DFT results

When the reaction CHC(O)O* → CO2* + CH* on Rh(211) is calculated with r²SCAN+rVV10//rev-vdW-DF2 (remark: the same calculation in rev-vdW-DF2 missed its lab check; the slab's lower magnetic state isn't used), the activation energy from the adsorbed reactant is 0.69 eV.
When an O atom (in a molecule with no bond to the surface; bonded to C; accepting 2 H bonds from O) of intact adsorbed acetic acid on hydroxylated α-Al$_{2}$O$_{3}$(0001) slab carrying 15.3 bridging OH groups per square nanometer of surface (adsorbed at an areal density of 0.73/nm²) is calculated with r²SCAN on r²SCAN+rVV10 geometries, the net Bader charge of the oxygen atom in the ground state is -1.24 e, the atoms-in-molecules (AIM) charge on O with the core vacancy present and its charge counted is -0.70 e and the change in adsorbate Bader electron population from the ground state to the core-hole state (overestimates electron transfer) is 0.10.
When the reaction O-H* + TiCl4 → O-TiCl3* + HCl on disordered RuO$_{2}$ adlayer on Ru(0001) with surface OH coverage of 3.8 per nm² (model of native RuOx on Ru) (supercell area of 1.57 nm²) is calculated with RPBE//r²SCAN+rVV10 (remark: not checked against measurements; a structure isn't fully relaxed; its electronic state is in doubt; one patch of a glass that a learned potential made; other bonds change too), the E(adsorbed products) − E(separated reactants) is 1.01 eV and the ΔE$_{r}$ for non-interacting reactants going to non-interacting products is 0.89 eV.
When splitting of Si(CH$_{3}$)$_{3}$–CH$_{3}$ (a cluster mimicking low-k organosilica) at the Si–C bond by F⁻ in water (with 3 extra water molecules treated explicitly, 1 mol L⁻¹ etchant, direct pathway involving no adduct) is calculated with LC-ωPBE-D3(BJ)/SMD//B3LYP-D4 (remark: this method missed its lab check; the change with temperature is unreliable; B3LYP-D4 and ωB97M-V disagree, so the saddle may be misplaced), the log₁₀(k$_{TST}$/s⁻¹) per bond (80 °C, [etchant] = 1 M) is -20.4.